RbYTe₂ (space group P6₃/mmc), free carriers (electrons)
functional: r2SCAN + spin-orbit coupling
maximum power factor per unit relaxation time (PF/τ) at room temperature: 13 ×10¹⁰ W/(m K² s)
maximum power factor per unit relaxation time (PF/τ) at 600 K: 35 ×10¹⁰ W/(m K² s)
maximum power factor per unit relaxation time (PF/τ) at 900 K: 61 ×10¹⁰ W/(m K² s)

Ta₂NbO₇F (space group Cmmm), mobile holes (h⁺)
functional: HSE06 + spin-orbit coupling
Seebeck coefficient at 600 K and a carrier concentration of 1e+18 cm⁻³: 750 uV/K
Seebeck coefficient at 600 K and a carrier concentration of 1e+19 cm⁻³: 552 uV/K
Seebeck coefficient at 600 K and a carrier concentration of 1e+20 cm⁻³: 354 uV/K
Seebeck coefficient at 600 K and a carrier concentration of 1e+21 cm⁻³: 163 uV/K

Cu4CrSe4 (space group I-42m), at 300 K
functional: r²SCAN
cubic-to-harmonic force ratio in percent at classical thermal displacements: 27
percent of heat-carrying phonon scattering due to four-phonon processes: 13
percentage contribution of tunneling to thermal conductivity: 4

Ag₂TeO₄ (space group C2/m), at 600 K
functional: r²SCAN
phononic part of the thermal conductivity for heat flow along the crystallographic a axis: 1.7 W/m·K
b-axis lattice thermal conductivity: 3.6 W/m·K
κ_lat (c axis): 1.2 W/m·K

TbCu₄In (space group F4̄3m)
functional: HSE06
intrinsic Seebeck coefficient at room temperature: 10 uV/K
intrinsic Seebeck coefficient at 600 K: 19 uV/K
intrinsic Seebeck coefficient at 900 K: 24 uV/K

RuOCl₂ (space group Immm)
functional: r2SCAN+rVV10
V/N: 18.2 Å³ per atom

C₂H₃CuN₄ (space group P2₁/c)
functional: r2SCAN+rVV10
remark: without LO-TO splitting
top zone-centre optical mode: 3559 cm-1

CsSm₂CuSe₄ (space group Cmcm)
functional: r²SCAN
slope of the VB edge energy vs. temperature at room temperature in a fixed cell: 0.17 meV/K
zero-point renormalization of the valence band maximum at fixed lattice parameters: 44 meV
VB edge energy shift ΔE_v at room temperature excluding lattice expansion: 81 meV

tetragonal TlInTe₂ (space group I4/mcm)
functional: r2SCAN+rVV10
calculated direct band gap with SOC: 0.72 eV

Mg₃Si₄O₁₀(O₂) (space group Cc)
functional: r2SCAN and r2SCAN+rVV10
electronic dielectric constant: 2.43
lattice contribution to the permittivity ε_latt: 3.62
refractive index: 1.56
birefringence Δn: 0.040
R (below E_g): 0.048
electronic polarizability: 17.6 Å³ per formula unit

L12 ScPt₃
functional: r²SCAN
dν/dP of the highest-wavenumber mode: 2.7 cm-1/GPa
mode Grüneisen parameter γ of the highest optical phonon: 2.60
lowest mode Grüneisen constant from 50 cm-1 upwards: 2.5
K_0: 219 GPa

alpha-La₂S₃, at 600 K
functional: r2SCAN+rVV10
a-axis κ_ph within one 100 nm crystallite: 1.2 W/m·K
b-axis κ_ph within one 100 nm crystallite: 1.6 W/m·K
lattice contribution to the thermal conductivity along c within one grain of size 100 nm: 1.0 W/m·K

As₂S₅ (space group C2/c)
functional: r2SCAN + spin-orbit coupling
intrinsic Seebeck coefficient at 900 K with DOS scattering: -185 uV/K

BiIn₃S₆ (space group P2₁/m)
functional: r2SCAN and r2SCAN+rVV10
highest longitudinal-optic (LO) polar mode frequency: 353 cm-1

SmN (space group Fm3̄m)
functional: r2SCAN + spin-orbit coupling
remark: The undoped crystal's own electrons and holes change the coefficient by 10 μV/K or more up to 10¹⁹ per cm³ at 300 K, up to 10²⁰ at 600 K and up to 10²⁰ at 900 K, and the second set's often at heavier doping and lower temperature too. Those values, of which some even have their sign reversed, hang on the gap, and on giving electrons and holes the same relaxation time. r2SCAN usually makes a gap too narrow. In the DFT code and without spin-orbit coupling, HSE06 gives these bands a gap of 0.65 eV
electrical conductivity per relaxation time σ/τ of the undoped material at room temperature: 0.16 ×10¹⁸ per Ω m s
electrical conductivity per relaxation time σ/τ of the undoped material at 600 K: 2.1 ×10¹⁸ per Ω m s
electrical conductivity per relaxation time σ/τ of the undoped material at 900 K: 6.5 ×10¹⁸ per Ω m s

ordered Sn₀.₇₅Ge₀.₂₅O₂ (space group Immm), free carriers (electrons)
functional: PBEsol on HSE06 bands
drift mobility along the a axis at room temperature: 450 cm2/V·s
drift mobility along the b axis at room temperature: 350 cm2/V·s
drift mobility μ_c along c at room temperature: 310 cm2/V·s